When a neutral Si-on-Ge antisite (site 1 of 4) in Ge2Si3 [R3m] (40-atom cell, Ge-rich) is calculated with PET-OMat-S (machine-learned potential), the ΔEf is -0.08 eV.
When a neutral Si vacancy in fluorite-type CoSi2 [Fm-3m] (24-atom cell, Co-rich) is calculated with SevenNet-l3i5 (machine-learned potential), the ΔEf is 1.52 eV.
We ran PBE on the neutral Zn vacancy (V_Zn) in BeZnO₂ [#122] (32 atoms per supercell, pure elements as reference) and found that its ΔEf is 4.67 eV.
We ran PBEsol on the (010) surface of TiMo [Cmmm] (9.2 Å film) and found that its WF is 4.75 eV.
We ran PBE on a (110) film of YSc2N3 (about 9 Å thick ({100} on the underlying cubic axes), with In for the outermost Y) and found that its computed min. direct gap is 0.464 eV.
We ran vdW-DF-cx on Sb replacing As (Sb_As) (next to 1 Al and 3 Ga) in GaAl₂As₃ [#156] (1 of 12 replaced) and found that its computed largest gap near EF is 0.890 eV and its computed gap between the highest occupied and lowest unoccupied levels is 0.890 eV.
We ran PW91 on Fe₃Si [#225] and found that its DOS near EF (about ±0.2 eV) is 0.763 states/eV per atom, its mean Fermi velocity ⟨vF⟩ is 2.562 10⁵ m/s, its spin polarisation near the Fermi level is -9.66 % and its largest single-site spin moment (m_max) is 2.540 Bohr magnetons. When it is measured, the ordered moment is 2.3 μB (D03, for Fe, B site, approximate, neutron diffraction).
When N replacing O (N_O) (site 1 of 2) in TiSiO₄ [#5] (6.25% N doping, in-plane biaxial strain of +0.5%, (110) orientation (pseudocubic {100})) is calculated with PBE+U, the total spin magnetic moment of the cell is 1 Bohr magnetons and the largest single-site spin moment (m_max) is 0.730 Bohr magnetons.
We ran WC on the neutral O vacancy (V_O) (6-fold site) in SrCu₂O₃ [#65] (calculated in a cell of 36 atoms) and found that its DOS near EF (about ±0.4 eV) is 0.337 states/eV per atom.
We ran WC on the AlBN₂(11-20) surface [#156] (8.6-Å-thick slab) and found that its ionisation energy is 5.17 eV.
When a neutral Al antisite on the Mo site (Al_Mo) in Ti₂MoAl [#225] (calculated in a cell of 32 atoms) is calculated with PBEsol, the average nearest-neighbor outward relaxation at the defect site is 0.026 Å and the largest host-atom relaxation distance is 0.038 Å.
We ran MACE-MPA-0 (machine-learned potential) on Ta₃NbO₁₀ [#6] and found that its formation energy from the elements is -2.96 eV per atom.